Computed values

Li1 Se8 (P-1, No. 2) by r²SCAN+D3(BJ) => DOS near E_F (about ±0.2 eV) 0.218 states/eV per atom, G_VRH 6.74 GPa, VRH-averaged elastic modulus E 17.51 GPa, Poisson's ratio (Voigt–Reuss–Hill average) 0.299
In1 Pd1 Sn1 (Ima2, No. 46) by PBEsol => DOS near E_F (about ±0.2 eV) 0.349 states/eV per atom
Ag1 Pd1 Sc1 (Cmcm, No. 63), +3% shear deformation between [010] and [100] by HSE06 => DOS near E_F (about ±0.2 eV) 0.345 states/eV per atom, energy relative to the unstrained structure 2.710 meV/atom, τ 1.678 GPa
Cu2 Ga1 Rh1 (P4/mmm, No. 123), +1% uniaxial deformation along [110] by HSE06 => DOS near E_F (about ±0.2 eV) 0.167 states/eV per atom, average electron speed at the Fermi level 8.536 10⁵ m/s, energy relative to the unstrained structure 0.962 meV/atom, uniaxial stress σ (positive in tension) 2.493 GPa